Computed values

Task: estimate the r2SCAN result for a pair made of a Ga vacancy defect and a Si atom occupying an As lattice site in zinc blende gallium monoarsenide (F-43m, cubic) (spin-polarized, total moment 1 μB at charge state -1 and 0 μB at charge state -2) (remark: one charge is never the lowest (negative U); depends on the cell's size).
Answer: mass-weighted atomic displacement between the relaxed -1 and -2 charge states 1.69 amu^½ Å and largest single-atom relaxation between charge states -1 and -2 0.07 Å

Task: estimate the HSE06 result for Cl_i defect in amorphous In-Ga-Zn oxide, cation ratio In:Ga:Zn = 1:4:1 (E_F − E_CBM = 0, Δμ = 0 with respect to ½Cl2) (remark: a learned potential made the glass; not checked against measurements).
Answer: σ(E_f) over sites, q = -1 0.55 eV

Task: estimate the harmonic transition-state theory on RPBE//rev-vdW-DF2 result for the dissociation of adsorbed CH3CH2OH into adsorbed CH3CH2O and H on Mo(110) at an EtCp precoverage of 2.3 nm⁻² (periodic surface cell of 1.75 square nanometres) (remark: the reactant is unbound in this method, so this means little).
Answer: log10 of the forward rate constant in s⁻¹ at 200 °C 8.0, log10 of the forward rate constant in s⁻¹ at 300 °C 8.6 and log10 of the forward rate constant in s⁻¹ at 400 °C 9.1

Q: What does r2SCAN-D4//ωB97X-D3(BJ) give for the product complex (PC) for the ligand exchange WBr5(g) + Al(CH3)2Cl(g) → WBr4Cl(g) + Al(CH3)2Br(g) (multiplicity: doublet) (remark: not checked against measurements; strong spin-orbit coupling is left out)?
A: The relative enthalpy at 298 K (vs. separated reactants) is -88.9 kJ/mol.

Task: estimate the rev-vdW-DF2 result for an ordered monolayer of the phosphonic acid C4H11O3P (R-PO(OH)2 → RPO3* + H2, R = butyl) on unmodified aluminum (111) (molecules packed at 4.15 per nm², 2 to a cell) (remark: this kind of calculation missed its lab check; such changes were mostly too negative; a thicker slab binds a little more weakly).
Answer: coating-induced work function change -1.13 eV

Q: What does rev-vdW-DF2 give for gaseous CaC18H40N6, the monomer of Ca2(iPr-guan)4 (from the P-1 crystal, 2 f.u. per primitive cell, hypothetical, assumed isostructural with the Sr analogue)?
A: The dipole moment is 0.19 D.

Q: What does r2SCAN-D4/SMD//B3LYP-D4 give for aqueous Sc-O scission with HF as the etching species (Sc(OH)2(H2O)-OSc(OH)2(H2O) cluster for Sc2O3) (3 additional explicit water molecules, 1 M etchant, pathway in which the metal first binds the incoming group) (remark: this method missed its lab check; includes the metal's uptake of water; the metal may hold too few waters; forms with a further bridge, which can be much lower, were left out)?
A: The Gibbs free energy of association of the separated reactants into the reactant complex at 25 °C is -91.1 kJ/mol, the ΔG of TS1 for Sc-F bond formation at 25 °C with respect to the separate reactants is -70.7 kJ/mol, the G_rel of the intermediate after coordination of a new non-water ligand to the metal and before bond cleavage (25 °C, reference: separated reactants) is -119.4 kJ/mol and the ΔG‡(TS2) with respect to the separated reactants for Sc–O bond scission at 25 °C is -85.4 kJ/mol.

Task: estimate the ωB97M-V/SMD//B3LYP-D4 result for the intermediate in the aqueous cleavage of the Ge-O bond of Ge(OH)3-OSiH3 (a cluster model of SiGe's oxide) by OH⁻ (no further explicit waters, etchant at 1 mol/L, associative path; at this point: adduct).
Answer: WBI of the Ge–O bond to the leaving group 0.53, IAO atomic charge at the Ge centre 1.71 e and IAO partial charge of the leaving oxygen atom -1.03 e

Q: What does r2SCAN+rVV10 give for ZrO2 (polar orthorhombic, No. 29) doped with La and Nb on 6.25% and 6.25% of the cation sites respectively ((001) film, +2% biaxial strain, Zr28La2Nb2O64 SQS cell, homogeneous polarization switching via the tetragonal phase) (remark: not checked against measurements; the tetragonal structure is no minimum here, so the path may pass by others)?
A: The energy of the polarization-reversed state with respect to the starting state, for a fixed dopant arrangement is -5.8 meV per formula unit and the P_sp (half the switching charge along c) is 41.5 μC/cm².

Q: What does harmonic transition-state theory on rev-vdW-DF2 give for the reaction Rh(cod)(Cp)* + O* → Rh(cyclo[CH2CH2CHCHCH2CHCHCH])(Cp)* + OH* on Rh(211) precovered with 7.9 O per nm² (1.78 nm² cell, cod: 1,5-cyclooctadiene) (remark: this method missed its lab check on clean surfaces' barriers; the surface itself rearranges; the layer rearranges into a higher form than its reference, and a lower one may exist; an adsorbate's ring lies on the surface, and has nearly left its metal; the barrier may be too high, as the path starts above the reactants' lowest state; may be too fast, as any rise to the separated fragments isn't counted)?
A: The log10 of the forward rate coefficient in s⁻¹ per surface site at 200 °C, for unit coverages of the reactants is 4.1, the log10 of the forward rate coefficient in s⁻¹ per surface site at 300 °C, for unit coverages of the reactants is 6.1 and the log10 of the forward rate coefficient in s⁻¹ per surface site at 400 °C, for unit coverages of the reactants is 7.4.

Task: estimate the binary-encounter-Bethe (BEB) theory on G0W0 levels//ωB97X-D3(BJ) result for gaseous InFCl2 (name: dichlorofluoroindium) (remark: not checked against measurements).
Answer: 200 eV total electron ionisation (EI) cross-section 9.27 Å², 500 eV total electron ionisation (EI) cross-section 5.73 Å² and 1000 eV total electron ionisation (EI) cross-section 3.56 Å²

Q: What does r2SCAN molecular dynamics give for the recoil ejection of Al from the surface of AlN(0001) with three F for every four top Al atoms (kick along the outward normal to Al, 3 Al-N and 2 Al-F bonds to the surface, 1.69 Å below the highest atom, 1.00 nm² cell at 0 K, one trajectory at 18.23 eV recoil)?
A: The ΔE_pot at 41.78 fs is 10.61 eV, the ΔE_pot at 48.82 fs is 11.48 eV, the ΔE_pot at 58.16 fs is 12.01 eV, the ΔE_pot at 68.61 fs is 12.42 eV and the ΔE_pot at 80 fs is 12.90 eV.

Task: estimate the PBEsol ΔSCF on r2SCAN+rVV10 geometries result for a surface Si atom (bonded to 3 Si, and to N of the adsorbate; 1.7 Å below the adsorbate-free surface's top heavy atom) beside reacted Al(NMe2)3 (turned into C6H18AlClN3 (with Cl from the slab, on Si)) on Cl/Si(100)-(2×1) (1 ML, one Cl per dimer atom) (adsorption density 0.85 nm⁻²) (remark: its lab check passed, but had no case like this; other products may be lower; less sure, as electrons probably drifted into a level that the hole pulls down).
Answer: binding energy E_b of the silicon 2p3/2 level with respect to the vacuum level of the surface without adsorbates (calibrated to one measured line) 105.83 eV and Si 2p3/2 chemical shift referenced to the substrate's own Si 2p3/2 line 0.82 eV

Q: What does BEEF-vdW on rescaled rev-vdW-DF2 geometries give for Al/Co-terminated CoAl(110) with one outermost Al atom replaced by Ir (remark: the same calculation in rev-vdW-DF2 missed its lab check on pure metals)?
A: The Ir_Al defect formation energy with chemical potentials from solid Ir and solid Al is 1.61 eV and the energy of segregation from the corresponding site 4.1 Å deep to this site (negative if favorable) is -0.69 eV.

Task: estimate the RPBE//rev-vdW-DF2 result for the dissociation of adsorbed AlH(CH3)2 into adsorbed Al(CH3)2 and H on CH2CHCH2-precovered Al/Rh-terminated RhAl(110) (3.0 CH2CHCH2/nm²) (periodic surface cell of 1.01 square nanometres) (remark: this method puts whole depositions too far uphill).
Answer: reaction energy with each species adsorbed separately -0.18 eV

Q: What does PBEsol with a finer k-mesh on r2SCAN+rVV10 geometries give for an orthorhombic (Pca2_1) Hf0.5Zr0.5O2(001) ferroelectric capacitor with O-terminated IrO2(100) electrodes at zero bias (8 cation planes thick, ordered alloy, rutile IrO2 strained to fit the film, abrupt single-domain model, polarization counted from cubic fluorite, with 1/2 O removed and 1/2 F added for each outermost cation at its top interface, at the top electrode) (remark: the same calculation in r2SCAN+rVV10 missed its lab check; an electrode reconstructed; includes any change in the interface's bonding)?
A: The Φ_n(P away from electrode) − Φ_n(P toward electrode) is 0.80 eV.

Q: What does HSE06 give for Zr on Si's site next to interstitial Cu in alpha-quartz SiO2 (P3221) (charge 0, spin 1/2, about C1 symmetry) (remark: this charge is never the stable one)?
A: The total net spin on copper atoms is 0.42 electrons, the total net spin on oxygen atoms is 0.34 electrons, the total net spin on silicon atoms is 0.01 electrons and the total net spin on zirconium atoms is 0.23 electrons.

Q: What does G0W0@ωB97X-D3(BJ)//ωB97X-D3(BJ) give for gaseous AlH3(AsH3) (name: (arsine)trihydridoaluminium) (remark: not checked against measurements)?
A: The BE of occupied level 2 (levels counted from the highest, degeneracies grouped) is 11.2 eV, the BE of occupied level 3 (levels counted from the highest, degeneracies grouped) is 14.5 eV, the BE of occupied level 4 (levels counted from the highest, degeneracies grouped) is 14.6 eV and the BE of occupied level 5 (levels counted from the highest, degeneracies grouped) is 22.1 eV.

Task: estimate the binary-encounter-Bethe (BEB) theory on G0W0 levels//ωB97X-D3(BJ) result for gaseous IrOCl4 (name: tetrachlorooxoiridium) (remark: not checked against measurements).
Answer: maximum total electron-impact ionization cross section 20.1 Å² and electron kinetic energy at the ionisation cross-section peak (E_peak) 74 eV

Q: What does r2SCAN+rVV10 give for Mo on W's site in free-standing monolayer WSe2 (2H) under 4% biaxial tension?
A: The most stable charge state for E_F at midgap is 0.00 e.

Task: estimate the HSE06 result for a vanadium atom occupying a C lattice site in beta-carborundum (+1 charge state with 2 unpaired electrons, V displaced to an interstitial-like position next to a vacancy).
Answer: on-site IFC of V (softest axis) 12.3 eV/Å², middle eigenvalue of the on-site force-constant matrix of V 29.3 eV/Å² and largest eigenvalue of the on-site force-constant matrix of V 31.4 eV/Å²

Q: What does RPBE at r2SCAN's lattice give for a pair made of a Si atom occupying a Hf lattice site and a C atom occupying an O lattice site in polar orthorhombic hafnium(IV) oxide (Pca21, orthorhombic) (charge -2, at a 4-fold site of O, C1 symmetry, local vibrational mode: the 2nd highest of 2) (remark: its lab check passed, but had no case like this; may lie within the host's longitudinal optical band)?
A: The harmonic vibrational frequency is 787 cm⁻¹.

Q: What does optB88-vdW//rev-vdW-DF2 give for the reaction SiHN(C(CH3)(NCH(CH3)2))(CH(CH3)2)* → iPr-amd* + SiH* on Co/Si-terminated CoSi2(110) (iPr-amd: N,N'-diisopropylacetamidinate) (remark: not checked against measurements)?
A: The reaction energy with each species adsorbed separately is -0.45 eV.

Q: What does r2SCAN ΔSCF give for a Zn atom (with a share of the trapped electrons; neighbours O at 1.94, 2.11 and 2.26 Å; nearest metal Zn at 2.37 Å; 3.62 Å from the defect) at interstitial H (charge -1; as a hydroxyl; nearest metals Ga at 2.3 Å, Zn at 2.4 Å, Ga at 2.6 Å, Ga at 2.7 Å and Zn at 2.8 Å) in non-crystalline Ga-Zn oxide of metal composition Ga:Zn = 1:2 (remark: not checked against measurements; a learned potential made the glass; it may ionize in a larger cell; metals trap two of the electrons, and in HSE06 such forms are almost never as stable as charge +1; without the cell's charged background, about 0.2 eV higher per unit of positive charge)?
A: The XPS chemical shift ΔE_b of the Zn 2p level relative to its mean in the defect-free film is -0.50 eV.